First-principles data

aqueous cleavage of the Si-H bond of SiH(SiH3)2-H (a cluster model of silicon) by HF with H3O⁺, 3 extra explicit H2O, [preassociated etchant] = 1 M, direct route, no adduct by DLPNO-CCSD(T)/CBS//B3LYP-D4 plus ωB97M-V/SMD solvation (remark: this method missed its lab check; the change with temperature is unreliable) → log10 of the Eyring rate per bond in s⁻¹ (80 °C, 1 mol/L of preassociated etchant) -5.2
the aqueous cleavage of the Si-O bond of Si(CH2NH2)(OH)2-OSiH3 (a cluster model of a low-k film or a silane's monolayer) by F⁻, 3 further explicit waters, etchant at 1 mol/L, associative path by PBE0-D3(BJ)/SMD//B3LYP-D4 (remark: this method missed its lab check; the change with temperature is unreliable) → log10 of the Eyring rate per bond in s⁻¹ (80 °C, 1 mol/L of etchant) 5.5
aqueous cleavage of the Si-N bond of Si(NHSiH3)2(OH)-NHSiH3 (a cluster model of silicon nitride) by NH2OH (by its O), extra explicit waters: 3, etchant: 1 M, mechanism: associative by ωB97M-V/C-PCM//B3LYP-D4 (remark: this method missed its lab check; the change with temperature is unreliable; ωB97M-V's Si-N barriers are far below those from measured etch rates) → log10 of the Eyring rate per bond in s⁻¹ (80 °C, 1 mol/L of etchant) 0.3
aqueous Si(SiH₃)₃–F + H2O reaction (Si–F cleavage, cluster model of Si following a halogen etch), +6 explicit H2O, pure H2O, associative by PBE0-D3(BJ)/SMD//B3LYP-D4 (remark: this method missed its lab check; the change with temperature is unreliable) → log10 of the Eyring rate per bond in s⁻¹ (80 °C, in pure water) 2.9, log10 of the Eyring rate per bond in s⁻¹ (160 °C, in pure water) 3.0
H₂O₂-induced Ge–N bond breaking without O–O dissociation at an oxidized germanium nitride surface in water (cluster model: Ge(OH)₃-NHGe(OH)₃), extra explicit waters: 3, etchant: 1 M, mechanism: associative by ωB97M-V/C-PCM//B3LYP-D4 (remark: this method missed its lab check; the change with temperature is unreliable) → log10 of the Eyring rate per bond in s⁻¹ (80 °C, 1 mol/L of etchant) 1.7
the aqueous oxidation of the Ge-H bond of GeH(GeH3)2-H (a cluster model of germanium) by HO2⁻, 1 further explicit water, etchant at 1 mol/L, one-step oxidation by ωB97M-V/C-PCM//B3LYP-D4 (remark: this method missed its lab check; the change with temperature is unreliable; probably too high, as this functional overestimates saddles with a long O-O bond; with so few waters the separated reactants lie too high, so the etchant seems too reactive; ωB97M-V's barriers for Ge and SiGe are far above those from measured etch rates) → log10 of the Eyring rate per bond in s⁻¹ (80 °C, 1 mol/L of etchant) -7.6
aqueous-phase scission of the tin–oxygen bond in Sn(OH)₃-OSn(OH)₃ (a molecular model for SnO₂) by the F⁻ ion, 1 further explicit water, etchant at 1 mol/L, a path on which the metal first binds the new group by r2SCAN-D4/SMD//B3LYP-D4 (remark: this method missed its lab check; the change with temperature is unreliable; the metal has fewer neighbors than in many solids, so may react far more easily than its film; the metal may hold too few waters; with so few waters the separated reactants lie too high, so the etchant seems too reactive; ωB97M-V's barriers on metals are below measured ones; forms with a further bridge, which can be much lower, were left out) → log10 of the Eyring rate per bond in s⁻¹ (80 °C, 1 mol/L of etchant) 3.1
aqueous cleavage of the Si-C bond of Si(OH)3-CH2OH (a cluster model of a low-k film, as made or after a plasma) by HF2⁻, extra explicit waters: 3, etchant: 1 M, mechanism: associative by DLPNO-CCSD(T)/CBS//B3LYP-D4 plus ωB97M-V/SMD solvation (remark: this method missed its lab check; the change with temperature is unreliable; B3LYP-D4 and ωB97M-V disagree, so the saddle may be misplaced) → log10 of the Eyring rate per bond in s⁻¹ (80 °C, 1 mol/L of etchant) -8.6
OH⁻-induced splitting of Ge(SiH₃)₂F-SiH₃ (SiGe model cluster) at its Ge–Si bond under aqueous conditions, extra explicit waters: 3, etchant: 1 M, mechanism: associative by ωB97M-V/C-PCM//B3LYP-D4 (remark: this method missed its lab check; the change with temperature is unreliable; ωB97M-V's barriers for Ge and SiGe are far above those from measured etch rates) → log10 of the Eyring rate per bond in s⁻¹ (80 °C, 1 mol/L of etchant) -4.8
HF₂⁻-induced splitting of Si(OH)₃-OSiH₃ (SiO₂ model cluster) at its Si–O bond under aqueous conditions, extra explicit waters: 4, etchant: 1 M, mechanism: associative by ωB97M-V/C-PCM//B3LYP-D4 (remark: this method missed its lab check; the change with temperature is unreliable) → log10 of the Eyring rate per bond in s⁻¹ (80 °C, 1 mol/L of etchant) 2.8
the aqueous cleavage of the Si-N bond of SiH3-NHSiH3 (a cluster model of hydrogen-rich nitride or polysilazane) by F⁻, 3 further explicit waters, etchant at 1 mol/L, associative path by LC-ωPBE-D3(BJ)/SMD//B3LYP-D4 (remark: this method missed its lab check; the change with temperature is unreliable; rough, as its top isn't a saddle; ωB97M-V's Si-N barriers are far below those from measured etch rates) → log10 of the Eyring rate per bond in s⁻¹ (80 °C, 1 mol/L of etchant) -0.5
aqueous oxidation of the Si-Si bond of Si(SiH3)(OH)2-SiH3 (a cluster model of silicon) by H2O2 with H3O⁺, stepwise oxidation by 1 molar preassociated etchant with 3 added explicit waters by r2SCAN-D4/SMD//B3LYP-D4 (remark: this method missed its lab check; the change with temperature is unreliable) → log10 of the Eyring rate per bond in s⁻¹ (80 °C, 1 mol/L of preassociated etchant) 3.8
oxidation of the Ge–Si bond in the SiGe cluster model GeH₃-SiH₃ by H₂O₂ in aqueous solution, extra explicit H2O: 3, etchant: 1 mol/L, reaction type: multistep oxidation by DLPNO-CCSD(T)/CBS//B3LYP-D4 plus ωB97M-V/SMD solvation (remark: this method missed its lab check; the change with temperature is unreliable; ωB97M-V's barriers for Ge and SiGe are far above those from measured etch rates) → log10 of the Eyring rate per bond in s⁻¹ (80 °C, 1 mol/L of etchant) -9.7
HF-mediated Si–Sn bond scission in the SiGeSn model cluster SiH₂(OH)-SnH₃ in water, extra explicit waters: 3, etchant: 1 M, mechanism: associative by PBE0-D3(BJ)/SMD//B3LYP-D4 (remark: this method missed its lab check; the change with temperature is unreliable) → log10 of the Eyring rate per bond in s⁻¹ (80 °C, 1 mol/L of etchant) 3.0
aqueous Si–N cleavage in a silicon nitride cluster model (ring SiF₂NH(SiH₂NH)₂, site SiF₂-NH, etchant HF), extra explicit waters: 3, etchant: 1 M, mechanism: associative by LC-ωPBE-D3(BJ)/SMD//B3LYP-D4 (remark: this method missed its lab check; the change with temperature is unreliable; ωB97M-V's Si-N barriers are far below those from measured etch rates) → log10 of the Eyring rate per bond in s⁻¹ (80 °C, 1 mol/L of etchant) 3.5
oxidation of the Si–Ge bond in SiGe (modeled as a SiH₂(GeH₃)-GeH₃ cluster) by H₂O₂ together with F⁻ in aqueous solution, stepwise oxidation by 1 molar preassociated etchant with 3 added explicit waters by r2SCAN-D4/SMD//B3LYP-D4 (remark: this method missed its lab check; the change with temperature is unreliable; ωB97M-V's barriers for Ge and SiGe are far above those from measured etch rates) → log10 of the Eyring rate per bond in s⁻¹ (80 °C, 1 mol/L of preassociated etchant) 1.1